Calculated properties

Calculations on a surface O atom (bonded to 2 Zn, and to Zn of the adsorbate; 0.2 Å above the adsorbate-free surface's top heavy atom) beside the adsorbed product of the step O-ZnEt* + H2O → O-Zn(OH)* + C2H6 (earlier: ZnEt2 binds at O-H and loses Et as C2H6) on hydroxylated wz-ZnO(0001) (5.6 μ-OH nm⁻²) (adsorbed at an areal density of 0.92/nm²) with r2SCAN ΔSCF on r2SCAN+rVV10 geometries (remark: its lab check passed, but had no case like this; the slab has an unscreened polarization field; the product may have lower forms) yield an O 1s XPS shift due to final-state effects, measured from the substrate's own peak of -0.09 eV.